formula; system; functional; d(O–H) for the bond broken by the reaction [Å]; Mayer bond index of the O-H bond that the reaction cleaves; separation of the cobalt and oxygen atoms between which the reaction forms a bond [Å]; Co–O Mayer BO (bond made in the reaction); separation of the cobalt and hydrogen atoms between which the reaction forms a bond [Å]; Co–H Mayer BO (bond made in the reaction)
reactant-complex minimum on the gas-phase potential energy surface for the oxidative addition CoCl2 + H2O → CoH(OH)Cl2; S = 3/2; ωB97X-D3(BJ); 0.97; 0.96; 2.09; 0.30; 2.63; 0.00